Formula & Case & Functional & Remark & Result \\
\hline
Ru(0001), with a quarter layer of O in hcp hollows (2×2) & C atom (bonded to 3 H and N; one of 8 alike) of intact adsorbed Zr(NMe2)4, coverage 0.99 per nm² & r²SCAN+rVV10 & - & shortest C–H bond length 1.09 Å; maximum C–H bond length 1.10 Å; d_C-N 1.48 Å; Δz above the uppermost heavy atom of the adsorbate-free surface 1.7 Å \\
OH-terminated amorphous HfO2 (6.7 OH nm⁻²) & C atom (bonded to 3 H and N; one of 2 alike) of intact adsorbed HNMe2, surface coverage 0.84 nm⁻² & r²SCAN+rVV10 & one small patch, and a learned potential made the glass & shortest C–H bond length 1.09 Å; maximum C–H bond length 1.10 Å; d_C-N 1.47 Å; Δz above the uppermost heavy atom of the adsorbate-free surface -0.2 Å \\
low-cristobalite SiO2 (101) facet terminated by single silanols at 4.9/nm² & C atom (in C12H31MoN4; bonded to 3 H and N; one of 4 alike) of the adsorbed product of the step O-H* + Mo(NtBu)2(NMe2)2 → O-Mo(NtBu)(NHtBu)(NMe2)2*, surface coverage 0.61 nm⁻² & r²SCAN+rVV10 & the product may have lower forms & shortest C–H bond length 1.09 Å; maximum C–H bond length 1.10 Å; d_C-N 1.45 Å; Δz above the uppermost heavy atom of the adsorbate-free surface 1.1 Å \\
bare Mo(110) & C atom (in C2H4; bonded to 2 H and C, and to 3 Mo of the surface) of the adsorbed product of the step Et* → CH2=CH2* + H* (earlier: Et is adsorbed alone), coverage 0.89 per nm² & r²SCAN+rVV10 & the product may have lower forms & shortest C–H bond length 1.10 Å; maximum C–H bond length 1.14 Å; bond distance R(C–C) 1.50 Å; shortest C(adsorbate)–Mo(surface) bond length 2.38 Å; C-Mo bond length to surface (max) 2.49 Å; Δz above the uppermost heavy atom of the adsorbate-free surface 1.8 Å \\